Simulation summary

Within DFT (LDA), substitutional germanium on the silicon site (6-fold site) in TiTaSi in P31m, no. 157 (1 out of 9) (remark: doubtful: it includes the strain energy of another functional's geometry) is found to have a substitutional energy of 0.45 eV. Substitutional sulfur on the iodine site in CsH2I in Pmmn, no. 59 (1 out of 8) was studied in SevenNet-0+D3(BJ) (machine-learned potential), where its substitutional energy equals 2.33 eV. Within hybrid DFT (HSE06), substitutional lutetium on the yttrium site in MgYAu4Zn2 in R-3m, no. 166 (1 out of 4) is found to have a substitutional energy of 0.18 eV. Within hybrid DFT (HSE06), substitutional zirconium on the titanium site in TiTaWAl in F-43m, no. 216 (1 out of 8) is found to have a substitutional energy of 0.46 eV. Substitutional scandium on the gallium site in wolframite-type gallium orthotantalate (1 out of 4) was studied in r2SCAN+rVV10, where its substitutional energy equals -4.54 eV. Within hybrid DFT (HSE06), substitutional magnesium on the zirconium site in monoclinic zirconium(IV) oxide (1 out of 8) is found to have a substitutional energy of 8.23 eV. Within r2SCAN+D3(BJ)-ATM, substitutional chlorine on the sulfur site in Y2S2Se in Immm, no. 71 (1 out of 14) (remark: doubtful: it includes the strain energy of another functional's geometry) is found to have a substitutional energy of 0.52 eV. Substitutional nickel on the platinum site in La2PtAuZn4 in Amm2, no. 38 (1 out of 4) was studied in DFT (r2SCAN), where its substitutional energy equals 1.70 eV. Substitutional ruthenium on the scandium site in thortveitite (scandium pyrosilicate) (1 out of 8) was studied in DFT-PBEsol, where its substitutional energy equals 8.84 eV. Substitutional arsenic on the selenium site in Hg2SSe in I-42d, no. 122 (1 out of 10) was studied in DFT-PBEsol, where its substitutional energy equals 1.21 eV. Substitutional antimony on the sulfur site (next to 3 Mo) in WMoSTe3 in P3m1, no. 156 (1 out of 6) was studied in SevenNet-l3i5 (machine-learned potential) (remark: doubtful: it includes the strain energy of another functional's geometry), where its substitutional energy equals 0.97 eV. Within MACE-MPA-0 (machine-learned potential), substitutional zinc on the gold site (next to 3 Au and 4 In) in Au3In4Bi3 in P3m1, no. 156 (1 out of 9) is found to have a substitutional energy of 0.29 eV.